Relaxed structures from a DFT study of Sr on Zr's site next to a vacancy of O in ZrO2 (P21/c); on the O site with 3 Zr at a mean 2.09 Å

They can include metastable forms, forms that only their symmetry keeps from distorting, and reference structures, such as a clean host or a free molecule. Many lattices were held, and may come from another functional. Learned potentials proposed many of the starting structures, and made any amorphous part.

A supercell with the defect (95 O, 1 Sr and 47 Zr atoms, charge +1, net moment 1 μB), relaxed in HSE06:
143
Lattice="-4.2917 -10.4497 -5.2508 4.2917 -10.4497 5.2508 -11.1685 5.2249 5.2802" pbc="T T T"
Zr -3.431 -10.35 -3.658
O -4.991 -9.137 -2.722
O -4.5 -6.608 -2.515
O -4.526 -11.789 -2.446
O -7.733 -9.468 -1.927
O -2.651 -14.817 -1.801
O -2.627 -9.557 -1.837
O -2.646 -4.389 -1.845
Zr -6.084 -10.668 -1.502
Zr -6.056 -5.472 -1.535
Zr -3.846 -13.292 -1.084
Zr -3.817 -8.073 -1.086
Zr -8.97 -8.047 -1.1
O -2.043 -17.552 -0.909
O -2.142 -12.172 -0.798
O -7.299 -12.124 -0.75
O -12.424 -6.919 -0.772
O -7.265 -6.93 -0.777
O -2.102 -6.945 -0.75
O -0.239 -14.376 -0.152
O -5.399 -14.421 -0.1
O -10.53 -9.164 -0.113
O -5.358 -9.189 -0.093
O -0.251 -9.199 -0.133
O -5.429 -3.988 -0.118
O -0.237 -3.982 -0.124
O -10.548 -3.935 -0.093
O -10.075 -6.483 0.127
O -4.929 -6.521 0.114
O -4.941 -11.733 0.158
O -3.068 -13.962 0.813
O -8.172 -8.77 0.761
O -3.001 -8.762 0.806
O -13.212 -3.671 0.805
O -3.092 -3.594 0.812
O -8.224 -3.491 0.816
Zr -1.285 -18.092 1.095
Zr -1.359 -12.88 1.086
Zr -6.516 -12.841 1.121
Zr -11.643 -7.628 1.093
Zr -6.497 -7.621 1.106
Zr -1.338 -7.592 1.096
Zr -6.505 -2.388 1.116
Zr -1.402 -2.428 1.085
Zr -11.539 -2.328 1.155
Zr 0.861 -10.349 1.34
Zr 0.913 -15.448 1.506
Zr -9.395 -10.224 1.529
Zr -4.227 -10.239 1.543
Zr -9.403 -5.012 1.549
Zr -4.299 -5.026 1.525
Zr 0.911 -4.981 1.513
Zr -4.24 0.204 1.519
Zr -4.257 -15.441 1.563
O -2.572 -16.651 1.793
O -2.493 -11.326 1.841
O -7.695 -6.124 1.842
O -2.571 -6.149 1.845
O -7.692 -0.873 1.842
O -7.705 -11.373 1.888
O -12.836 -6.129 1.863
O -2.571 -0.947 1.88
O -0.682 -14.377 2.471
O -5.802 -14.317 2.532
O -10.962 -9.105 2.514
O -5.785 -9.112 2.523
O -10.969 -3.863 2.53
O -5.841 -3.877 2.513
O -0.67 -3.883 2.514
O -5.811 1.346 2.52
O -0.186 -11.818 2.708
O -0.277 -9.156 2.662
O -10.51 -6.568 2.743
O -0.257 -6.546 2.745
O -5.362 -1.329 2.746
O -5.361 -17.011 2.755
O -5.345 -11.778 2.781
O -10.488 -11.714 2.766
O -5.369 -6.578 2.751
O -10.494 -1.33 2.782
O -3.473 -14.789 3.418
O -8.593 -14.731 3.414
O -8.603 -9.527 3.401
O -3.416 -9.523 3.423
O -3.51 -4.316 3.413
O -8.645 0.932 3.438
O -8.667 -4.348 3.469
Zr -6.93 -15.887 3.745
Zr -1.742 -10.689 3.74
Zr -12.077 -10.648 3.736
Zr -6.896 -10.64 3.743
Zr -12.098 -5.463 3.719
Zr -6.93 -5.446 3.745
Zr -1.828 -5.403 3.709
Zr -6.942 -0.2 3.728
Zr -12.085 -0.215 3.757
Zr -9.748 -13.207 4.072
Zr -9.811 -8.073 4.144
Zr -4.668 -13.283 4.164
Zr 0.47 -13.327 4.161
Zr -4.673 -8.045 4.159
Zr -9.828 -2.829 4.195
Zr -4.701 -2.826 4.168
Zr -9.887 2.452 4.164
Zr 0.364 -7.884 4.251
O 2.1 -12.313 4.522
O -2.954 -12.167 4.455
O -8.099 -12.121 4.532
O -8.125 -6.941 4.469
O -2.953 -6.931 4.482
O -8.131 -1.723 4.46
O -6.232 -9.16 5.149
O -6.263 -3.947 5.132
O -1.095 -9.15 5.18
O -10.986 -6.526 5.317
O -11.049 -14.209 5.374
O -10.98 -11.655 5.383
O -5.755 -11.692 5.404
O -0.645 -11.719 5.367
O -5.792 -6.478 5.354
O -0.62 -6.5 5.387
O -10.94 -1.282 5.41
O -5.801 -1.252 5.375
O -10.923 3.881 5.512
O 1.423 -8.997 5.735
O -9.062 -8.757 6.048
O -3.911 -3.517 6.03
O -3.92 -8.71 6.062
O -9.065 1.723 6.073
O -9.09 -3.503 6.153
Zr -7.363 -7.571 6.393
Zr -2.244 -7.612 6.394
Zr -7.357 -2.364 6.359
Zr -5.107 -10.183 6.814
Zr -5.137 -5.007 6.798
O -8.656 -6.107 7.009
O -8.575 -11.426 7.124
O -3.387 -6.094 7.1
O -8.539 -0.859 7.09
O -6.566 -3.731 7.733
O -6.718 -9.118 7.781
O -6.155 -6.599 7.94
Sr -7.914 -5.229 9.122
